Formula, Space group, System, Method, Remark, Result
amorphous SiO2 with 4.1 OH/nm², -, "band of the antisymmetric C-H stretch of CH3 bonded to Si (6 modes per cell) at the reacting site after the step O-H* + SiMe3Cl → O-SiMe3* + HCl, supercell cross-section 1.5 nm²", rev-vdW-DF2, "one small patch, and a learned potential made the glass; the product may have lower forms", mean length of the stretching bonds 1.103 Å
sinoite (disilicon dinitride oxide), -, substitutional Li impurity at the Si site (Li_Si), G0W0@r²SCAN + r²SCAN relaxation energies, an unsure finite-size correction; the host's gap may be too narrow; the carriers probably lie mostly on the host's atoms; not converged with the cell's size; not checked against measurements, transition level above valence band (+3/+1) 1.07 eV
8-formula-unit SrHfO3 perovskite supercell with 1 Ta substituted for Hf and 1 N for O, -, "lowest-energy config. found, stress = 0, SG P1, pseudocubic a ≤ b ≤ c", PBEsol on r²SCAN+rVV10 geometries, this method missed its lab check, optical permittivity along a 4.56; optical permittivity along b 4.59; optical permittivity along c 4.77
NiSi2 (nickel disilicide), Fm-3m, "randomly located carbon interstitial defects (C_i), 2.9 defects per 100 lattice sites, static lattice, directionally averaged", LDA + Kubo-Greenwood on PBEsol geometries, "not checked against measurements; over 15% unsure, as the sampled cells differ; many defects may have changed form on relaxing", residual resistivity 63.5 μΩ cm; residual resistivity per defect concentration 22 μΩ cm per % of sites
InP (indium(III) phosphide), -, "O_i migration, path: the lowest for long-range travel, charge 0", HSE06, the same calculation in r2SCAN missed its lab check, lowest principal value of the saddle's elastic dipole less the ground state's orientation average (positive if it expands the crystal) -3.1 eV; middle principal value of the saddle's elastic dipole less the ground state's orientation average (positive if it expands the crystal) -2.5 eV; highest principal value of the saddle's elastic dipole less the ground state's orientation average (positive if it expands the crystal) 0.7 eV
monoclinic hafnia, P21/c, "interstitial Co atom (Co_i), charge 0, spin 1/2, about C1 symmetry, nucleus: Hf with 7 O at 2.04 to 2.25 Å, 4.88 Å from the atom with the most spin", DD-PBE0 on HSE06 geometries, "hardly checked against measurements for such a metal; the orbital term is left out, and may be large; the isotropic part lacks core polarization", isotropic ¹⁷⁷Hf hyperfine coupling a -15.2 MHz; axial ¹⁷⁷Hf hyperfine coupling b (A∥ = a + 2b) -0.52 MHz
GaN (gallium(III) nitride), -, "substitutional F impurity at the N site (F_N), charge state +2", GGA-PBEsol, -, distance from F to Ga (the 3 nearest Ga) 2.18 Å; stretching force constant between F and Ga (the 3 nearest Ga) -0.1 eV/Å²; distance from F to Ga (the 4th nearest Ga) 2.27 Å; stretching force constant between F and Ga (the 4th nearest Ga) -0.8 eV/Å²
a free-standing (-111) film of 5 cation layers cut from monoclinic (P21/c) Hf0.5Zr0.5O2, -, "Hf and Zr in alternate planes, with 1 HCl taken up on each face per 44 Å² cell", LDA on r²SCAN+rVV10 geometries, not checked against measurements, "surface energy (mean of both faces, relative to the crystal and free HCl at 0 K) 0.53 J/m²; energy relative to the bulk monoclinic (P21/c) phase and free HCl at 0 K 144.8 meV per cation; energy change from the bare film (per HCl taken up, negative if favorable) -2.234 eV"
NPV3, Cmcm, "(101) single crystal, transport along [10-1], fully diffuse surface scattering (p = 0)", r²SCAN + a Boltzmann size-effect model, not checked against measurements; its bulk resistivity comes from a calculation that missed its lab check; the mean free path is too short for Boltzmann transport to be reliable, square-wire resistivity at 295 K (5 nm wide) 69.1 μΩ cm; square-wire resistivity at 295 K (10 nm wide) 60.5 μΩ cm; square-wire resistivity at 295 K (20 nm wide) 56.4 μΩ cm
2H-tungsten diselenide, P63/mmc, "complex formed by a substitutional P impurity at the Se site and an interstitial H atom (P_Se–H_i), 2H polytype, at the measured lattice, charge 0, atom: W with 1 P at 2.38 Å and 5 Se at 2.52 to 2.54 Å, 2.4 Å from the defect", r²SCAN ΔSCF, "such values missed their lab check, which had only other elements", core-level W 4f binding-energy shift (relative to the perfect crystal) -0.14 eV; initial-state part of the W 4f shift (relative to the perfect crystal) -0.17 eV; final-state (screening) part of the W 4f shift (relative to the perfect crystal) 0.03 eV
gas-phase ion-pair formation e⁻ + GaH2(OSiMe3) → GaH(OSiMe3)⁺ (rearranged) + H⁻ + e⁻, -, -, B2GP-PLYP-D3(BJ)//ωB97X-D3(BJ), not checked against measurements, thermochemical threshold energy at 0 K 9.56 eV
the gas-phase dissociative electron attachment e⁻ + AlH2I → AlH2 + I⁻, -, -, CCSD(T)//ωB97X-D3(BJ), not checked against measurements, thermochemical threshold energy at 0 K 0.65 eV
electron-impact fragmentation of MoO2F2 gas into the cation MoOF2⁺ and the atomic anion O⁻, -, -, CCSD(T)//ωB97X-D3(BJ), not checked against measurements; some of this molecule's thresholds have a large triples correction, thermochemical threshold energy at 0 K 14.57 eV
SO2 adsorbed on the clean Rh(111) surface, -, molecularly adsorbed at 1.01 per nm², vdW-DF2, -, shortest bond from adsorbate S to surface Rh 2.33 Å
HfCp(NMe2)3 adsorbed on bare AlN(10-10), -, molecularly adsorbed at 0.59 per nm², RPBE-D3//r²SCAN+rVV10, "not checked against measurements; partly dissociated, with a bond stretched by over 18%; at best metastable, as a reacted form is lower in r2SCAN+rVV10", adsorption energy (negative if bound) -3.92 eV
"breaking of the boron–oxygen bond of BF2–OSi(OH)3, a molecular model of borosilicate glass, by solvent water", -, "associative mechanism, in pure water, 3 extra water molecules treated explicitly", ωB97M-V/SMD//B3LYP-D4, this method missed its lab check, gas-phase electronic part of the Gibbs energy barrier at 25 °C 45.9 kJ/mol; continuum solvation part of the Gibbs energy barrier at 25 °C 4.7 kJ/mol; zero-point part of the Gibbs energy barrier at 25 °C -4.5 kJ/mol; thermal enthalpy part of the Gibbs energy barrier at 25 °C 1.8 kJ/mol; entropic (-TΔS) part of the Gibbs energy barrier at 25 °C -4.5 kJ/mol